Simulation summary

mBJ gives CuCo2InS4 in I-42m a computed excess of the least direct gap over the band gap in mBJ of 0.18 eV.